First-principles data

Within DFT (r2SCAN), LaBiF6 (Amm2) is found to have a mean electronic permittivity of 3.04.
Within DFT (r2SCAN), LuTa3O9 (P21/m) is found to have a mean electronic permittivity of 4.91.
Bi3AsS6 (P21/m) was studied in r2SCAN+rVV10 and r2SCAN, where its mean electronic permittivity equals 11.24.
Within r2SCAN+rVV10 and r2SCAN, NH4AgWS4 (I-4) is found to have a mean electronic permittivity of 5.03.